DFT results

ωB97M-V//r2SCAN+rVV10 predicts that the reaction O-VOCl2* + H2O → O-VCl2(OH)2* (addition across a double bond; following O-H* + VOCl3 → O-VOCl2* + HCl; the grafted V is bonded to one O of the surface) on α-cristobalite SiO<sub>2</sub>(101) surface with a single-silanol density of 4.9 nm⁻² (1.63 nm² simulation cell) (remark: not checked against measurements) has an activation barrier (from the adsorbed state) of 1.45 eV, a transition-state energy (relative to the separated reactants) of 0.78 eV and a reverse barrier of 0.10 eV.
ωB97M-V//r2SCAN+rVV10 gives the reaction PH3(g) + Cl* → PH2* + HCl(g) (exchange with a surface group; the molecule's H atom bonds to the surface group's Cl atom, and the rest of the molecule stays on the surface) at a surface Ga atom on otherwise clean GaAs(110) surface (co-adsorbed H on an adjacent As, slab supercell with 1.35 nm² surface area per side) (remark: not checked against measurements; a lower path may exist; the barrier may be largely the molecule's release from another site) an activation barrier (from the adsorbed state) of 1.87 eV, a transition-state energy (relative to the separated reactants) of 0.85 eV, a reverse barrier (from the adsorbed products) of 0.06 eV and an overall barrier (largest rise from any state to a later one, desorption included) of 2.12 eV.
rev-vdW-DF2//r2SCAN+rVV10 predicts that the reaction (O)2AlEt* + H2O → (O)2Al(OH)* + C2H6 (co-reactant's ligand exchange; following O-H* + AlEt3 → O-AlEt2* + C2H6 and then O-H* + O-AlEt2* → (O)2AlEt* + C2H6; the grafted Al is bonded to two O and one OH of the surface) on α-Al<sub>2</sub>O<sub>3</sub>(0001), hydroxylated, 15.3 bridging OH groups/nm² (1.37 nm² simulation cell) (remark: r2SCAN+rVV10 missed its lab check on barriers) has an activation barrier (from the adsorbed state) of 1.02 eV, a transition-state energy (relative to the separated reactants) of 0.40 eV and a reverse barrier (from the adsorbed products) of 2.12 eV.
RPBE//r2SCAN+rVV10 gives the etch step *HfF + HF(g) → *HfF-F + H (on 1 O), where F is shared with Hf (HF splitting its H-F bond; once the site has reacted with 1 HF) on uncovered amorphous HfO<sub>2</sub> surface (in-plane supercell area: 1.19 nm2) (remark: not checked against measurements; one patch of a glass that a learned potential made) an activation barrier (from the adsorbed state) of 0.60 eV, a transition-state energy (relative to the separated reactants) of 0.44 eV and a reverse barrier of 0.16 eV.
RPBE//r2SCAN+rVV10 gives the etch step (*Ge)2(*GeH)Ge(CH3) + H2O(g) → (*Ge)2Ge(CH3)(OH) + *GeH2 (H2O breaking the Ge-Ge dimer bond) on Ge(100)-(2×1):H with one H per dimer atom (lateral cell size: 1.28 nm²) (remark: r2SCAN+rVV10 missed its lab check on barriers) an activation barrier (from the adsorbed state) of 1.52 eV, a transition-state energy (relative to the separated reactants) of 1.56 eV, a reverse barrier of 0.89 eV and an overall barrier (largest rise from any state to a later one) of 1.56 eV.
RPBE//r2SCAN+rVV10 gives the reaction C5H5* → C5H4* + H* (ligand's decomposition on a metal; following CpH → C5H5* + H) on clean Cu(111) (0.88 nm² simulation cell) an activation barrier of 1.94 eV and a reverse barrier of 0.73 eV.
r2SCAN+rVV10 predicts that the reaction Si-H* + Mg(EtCp)2 → Si-Mg(EtCp)* + EtCpH (ligand exchange on a hydrogen-ended surface) on Si(100)-(2×1), with one H on each dimer atom (1.18 nm² cell) (remark: not checked against measurements) has an activation barrier (from the adsorbed state) of 1.31 eV, a transition-state energy (relative to the separated reactants) of 0.60 eV, a reverse barrier (from the adsorbed products) of 0.61 eV and an overall barrier (largest rise from any state to a later one, desorption included) of 1.31 eV.
r2SCAN+rVV10 gives the etch step *Al + *OH + HF(g) + NH3(g) → *Al-F + H2O(g) + NH3(g) (HF turning OH into H2O, with NH3 as the proton's relay) on OH/H-terminated AlN(10-10) (one OH per surface Al, one H per surface N) (lateral cell size: 0.93 nm²) (remark: not checked against measurements; a higher saddle may lie on the way; the saddle covers only a later part of the step; the surface is metastable, as it has a lower form) an activation barrier (from the start of the path) of 0.41 eV, a transition-state energy (relative to the separated reactants) of -1.09 eV and an overall barrier (largest rise from any state to a later one, desorption included) of 1.17 eV.
r2SCAN on r2SCAN+rVV10 geometries gives the reaction In-O + NH3 → In-NH2 + H-O of one molecule with one In-O bond in amorphous In2O3 (at one 2.15 Å bond picked as typical, with the attacked In bonded to 5 O, and the leaving O to 4 In at angles of 99°, 102° and 107° to the bond) (remark: barely checked against measurements; a learned potential made the glass; other bonds change too; probably about 0.2 eV too low, to judge by coupled cluster on molecules; the search is unsure in glasses with a metal; includes the molecule's move from another atom, where it may react more easily; next to no barrier is left with zero-point energy; the attacked bond doesn't fully break) an activation barrier (from the molecule's lowest state beside the bond) of 0.02 eV.
r2SCAN+rVV10 predicts that the reaction O-H* + ZnEt2 → O-ZnEt* + C2H6 (first ligand exchange) on hydroxylated ZrO<sub>2</sub>(-111) (monoclinic) with 2.3 terminal OH, 2.3 bridging OH and 2.3 H<sub>2</sub>O per square nanometre (1.33 nm² simulation cell) (remark: this method missed its lab check on barriers; other bonds change too) has an activation barrier (from the adsorbed state) of 0.53 eV, a transition-state energy (relative to the separated reactants) of -0.56 eV, a reverse barrier (from the adsorbed products) of 1.18 eV and an overall barrier (largest rise from any state to a later one, desorption included) of 0.53 eV.
r2SCAN+rVV10 predicts that the etch step (*Si)SiCl3 → *SiCl + SiCl2(g) (SiCl2 leaving; once the site has reacted with 2 HCl) on Cl-terminated Si<sub>0.5</sub>Ge<sub>0.5</sub>(100)-(2×1) with one Cl per dimer atom (at the Si initially bonded to Cl at 2.04, 2.04 and 2.04 Å and to Si at 2.38 Å, breaking its 2.04 Å and 2.38 Å bonds, 1.22 nm² cell) (remark: this method missed its lab check on barriers; includes the strain of a crowded layer; one random arrangement of the alloy) has an activation barrier of 1.69 eV.
HSE06-D3(BJ)//r2SCAN+rVV10 gives the etch step *SnBr + HBr(g) → *SnBr-Br + H (on 1 O) (HBr splitting its H-Br bond; once the site has reacted with 1 HBr) on rutile-structured SnO<sub>2</sub> (110) surface without adsorbates (lateral cell size: 1.29 nm²) (remark: not checked against measurements; a higher saddle may lie on the way; sensitive to the slab's thickness; the saddle covers only a later part of the step) an activation barrier (from the adsorbed state) of 0.27 eV, a transition-state energy (relative to the separated reactants) of -0.18 eV and an overall barrier (largest rise from any state to a later one) of 0.27 eV.